First-principles data

[LAK on r2SCAN geometries] amorphous InGaZnO4, O atom (bonded to 1 In, 1 Ga and 1 Zn; 2.69 Å from the defect) at interstitial H (charge +1; as a hydroxyl; nearest metals Ga at 2.5 Å, Zn at 2.6 Å, Zn at 2.7 Å, In at 2.7 Å and Zn at 3.1 Å) (remark: such values missed their lab check; a learned potential made the glass): nuclear quadrupole coupling constant C_Q of ¹⁷O = 4.82 MHz